1. clean W(110), ordered monolayer of the phosphonic acid C18H39O3P (R-PO(OH)2 → RPO3* + H2, R = octadecyl), molecules packed at 4.72 per nm², 1 to a cell: rev-vdW-DF2 (remark: this kind of calculation missed its lab check; such changes were mostly too negative) coating-induced work function change -1.73 eV
2. clean Cu(111), ordered monolayer of the phosphonic acid C18H39O3P (R-PO(OH)2 → RPO3* + H2, R = octadecyl), molecules packed at 4.55 per nm², 1 to a cell: rev-vdW-DF2 (remark: this kind of calculation missed its lab check; such changes were mostly too negative) coating-induced work function change -1.16 eV
3. clean (-111) surface of monoclinic HfO<sub>2</sub>, ordered monolayer of the thiol C6H5F9S (R-SH → RS* + H*, R = 1H,1H,2H,2H-perfluorohexyl, H* on a surface anion), molecules packed at 2.29 per nm², 1 to a cell: r2SCAN+rVV10 on rev-vdW-DF2 geometries (remark: this kind of calculation missed its lab check; such changes were mostly too negative) work function change upon coating (vacuum level shift, no band bending) -0.49 eV
4. clean Mo(110), ordered monolayer of the phosphonic acid C12H24F3O3P (R-PO(OH)2 → RPO3H* + ½ H2, R = 12,12,12-trifluorododecyl), molecules packed at 4.09 per nm², 2 to a cell: rev-vdW-DF2 (remark: this kind of calculation missed its lab check; such changes were mostly too negative) coating-induced work function change -0.50 eV
5. bare α-Al<sub>2</sub>O<sub>3</sub>(0001) slab, ordered monolayer of the alcohol C10H5F17O (R-OH → RO* + H*, R = 1H,1H,2H,2H-perfluorodecyl, H* on a surface anion), molecules packed at 2.04 per nm², 2 to a cell: optB88-vdW on rev-vdW-DF2 geometries (remark: this kind of calculation missed its lab check; such changes were mostly too negative; a surface atom has sunk, which raises the work function, and another form may be as low) work function change upon coating (vacuum level shift, no band bending) 0.21 eV
6. bare monoclinic WO3(001), ordered monolayer of the amine C4H11N (R-NH2 → RNH2*, R = butyl), 3.69 molecules per nm², 2 per cell: optB88-vdW on rev-vdW-DF2 geometries (remark: this kind of calculation missed its lab check; such changes were mostly too negative) work function change upon coating (vacuum level shift, no band bending) -2.14 eV
7. clean Ru(0001), ordered monolayer of the phosphonic acid C12H11O3P (R-PO(OH)2 → RPO3H* + ½ H2, R = biphenyl-4-yl), molecules packed at 4.54 per nm², 2 to a cell: optB88-vdW on rev-vdW-DF2 geometries (remark: this kind of calculation missed its lab check; such changes were mostly too negative; noisy by about 0.05 eV) coating-induced work function change -2.76 eV
8. uncoated Cu<sub>2</sub>O(111) substrate, ordered monolayer of the amine C18H39N (R-NH2 → RNH2*, R = octadecyl), molecules packed at 3.23 per nm², 1 to a cell: optB88-vdW on rev-vdW-DF2 geometries (remark: this kind of calculation missed its lab check; such changes were mostly too negative; a non-stoichiometric surface may be more stable; includes a rearrangement of the surface) work function change upon coating (vacuum level shift, no band bending) -2.47 eV